Computed values

According to r2SCAN+rVV10, La6NiOs2Br3 in C2/m has a reflectivity at 450 nm of 38 %, a reflectivity at 550 nm of 38 %, a reflectivity at 633 nm of 35 % and a reflectivity at 650 nm of 35 %.
At the r2SCAN + spin-orbit coupling level, rhombohedral Ca3PbCl8 in R-3m, rhombohedral shows a valence-band spin-splitting energy of 0.00 meV, a VB spin-splitting coefficient α of 0.00 eV Å, a magnitude of the conduction-band spin splitting of 0.00 meV and a conduction-band spin-splitting constant α of 0.00 eV Å.
According to r2SCAN, orthorhombic AgGa3 in Pmm2, orthorhombic has a lightness in the CIE L*a*b* color space of 93, an a* value of -1, a yellowness (b*) of 0.00 and a metric chroma C*ab of 1.
At the r2SCAN level, Cu5Au4 in I4/mmm shows a ratio of absorption cross-section to particle volume for a small sphere suspended in water at wavelengths of 400 to 700 nm of 29 μm²/μm³ and a ratio of absorption cross-section to particle volume for a small sphere suspended in water at wavelengths of 700 to 1350 nm of 1.6 μm²/μm³.
According to r2SCAN, tetragonal Hf3Ni4Bi4 in I-42m, tetragonal has a DOS effective mass md* of the conduction band of 0.40 m₀, an effective density of states for electrons at T = 300 K of 6.4e+18 cm^-3, a splitting between the lowest and second-lowest conduction bands of 0.09 eV, a hole mass of 0.65 m₀, a DOS effective mass m*_DOS (holes) of 2.0 m₀ and a Nv at 300 K of 7.1e+19 cm^-3.
According to r2SCAN, cubic TaWO6 in Fm-3m, cubic has a density of states at the Fermi level with spin-orbit coupling of 0.32 per eV per atom and a cohesive energy including spin-orbit coupling of 6.36 eV/atom.
At the r2SCAN+U level, MnV(PO4)2 in P21/m shows a magnetic moment at the Mn site of 4.10 μB and a magnetic moment at the V site of 0.89 μB.
According to r2SCAN, monoclinic Mg3Zr2TiN6 in C2/m, monoclinic has a G of 142 GPa, an E-modulus of 343 GPa, a Poisson ratio (ν) of 0.21, a mass density of 4.90 g cm⁻³, a bulk modulus B of 194 GPa and a universal anisotropy index A^U of 0.55.
At the HSE06 level, monoclinic La3ONS2 in C2/m, monoclinic shows a calculated smallest direct gap of 2.92 eV and a calculated band gap in the presence of spin-orbit coupling of 2.91 eV.
At the r2SCAN level, tetragonal La2TiPd4Sb3 in P-4m2, tetragonal shows a (ρλ)_max (worst transport axis) of 111 ×10⁻¹⁶ Ω m² and a spin polarization of the current of -12 %.
According to r2SCAN, BaPdPtO6 in P312 has a size of the spin moment per platinum atom with spin-orbit interaction included of 0.41 μB and a size of the spin moment per oxygen atom with spin-orbit interaction included of 0.17 μB.
At the r2SCAN level, tetragonal La2Co3IrAs4 in P-4m2, tetragonal shows a largest local spin moment inside an integration sphere of 1.41 μB.